- monoclinic ordered Si0.5Sn0.5 (#8), Ga_Sn (next to 4 Si), 25% Ga: BLYP electronic density of states near the Fermi level (within about 0.4 eV) 0.242 states/eV per atom
- orthorhombic Ca-Rh-Bi compound CaRhBi (#62), (001)-oriented surface, 15.9 Å film: r2SCAN meta-GGA (remark: doubtful: the cells may differ in a second way, such as a distortion that only some of them made, so their differences needn't come from the stated change) average nearest-neighbour interatomic distance 2.803 Å, distance between the top and bottom atomic planes of the slab 14.53 Å, smallest interatomic separation 2.653 Å
- CuZrF6 (C2/m), (100) surface, 8.6 Å film: HSE06 hybrid DFT EA 6.43 eV
- orthorhombic Ag3AsS4 (#31): GW (G₀W₀@HSE06) theoretical largest gap near EF 1.708 eV, theoretical occupied-unoccupied gap 1.708 eV
- orthorhombic Ta-W-Mo compound TaW5Mo6 (#71), (001)-oriented surface, 13.4 Å film: HSE06 hybrid DFT electronic density of states near the Fermi level (within about 0.2 eV) 0.458 states/eV per atom
- Hf3ZrPt4Pd8 (I4/mmm): PET-OMAD-S (machine-learned potential) incompressibility 196 GPa
- tetragonal cobalt thallium selenide (Co2TlSe2) (#139), (101)-oriented surface, 3.6 Å film: BEEF-vdW (remark: doubtful) spin polarization near the Fermi level -24.65 %, largest atomic spin magnetic moment 0.571 μB
- tetragonal gold indium telluride (AuInTe2) (#121), (001)-oriented surface, 13.8 Å film: HSEsol ionization energy 6.07 eV
- tetragonal Cr-Ni compound CrNi4 (#87), (110)-oriented surface, 7.8 Å film: MACE-MPA-0 (machine-learned potential) surface energy 2.95 J m⁻²
- tetragonal Ta-W-Co compound Ta2WCo12 (#87): r2SCAN meta-GGA (remark: doubtful: it includes the strain energy of another functional's geometry) E_mix (ref. TaCo4 and WCo4, both I4/m) -2.423 meV atom⁻¹
- orthorhombic Hf-Zn compound Hf2Zn3 (#63), (001)-oriented surface, 6.3 Å film: HSE06 hybrid DFT (remark: doubtful: it includes the strain energy of another functional's geometry) surface energy 1.73 J m⁻²
- orthorhombic Mg-Y-Ni compound Mg2YNi (#63), (110)-oriented surface, 11.1 Å film: DFT-LDA (remark: doubtful: it includes the strain energy of another functional's geometry) surface energy 1.25 J m⁻²